crystal	case	functional	remark	joint adsorption energy of the two molecules in the pre-reaction state, bound if negative [eV]	reaction energy with both reactants and products at infinite separation [eV]	energy of the adsorbed products relative to the separated reactants, before desorption [eV]	ΔE<sub>des</sub> for release of both gas-phase products [eV]
OH-terminated α-cristobalite SiO<sub>2</sub>(101), 4.9 single SiOH/nm²	reaction O-Hf(OMe)3* + H2O + H2O → O-Hf(OH)(OMe)2* + MeOH + H2O (co-reactant's ligand exchange; following O-H* + Hf(OMe)4 → O-Hf(OMe)3* + MeOH; the grafted Hf is bonded to one O and one OH of the surface), surface supercell of 1.63 nm²	ωB97M-V//r2SCAN+rVV10	not checked against measurements	-1.77	0.03	-1.45	1.48